Simulation summary

lonsdaleite silicon; vdW-DF-cx; relative energy (diamond lattice taken as zero): 12.74 meV atom⁻¹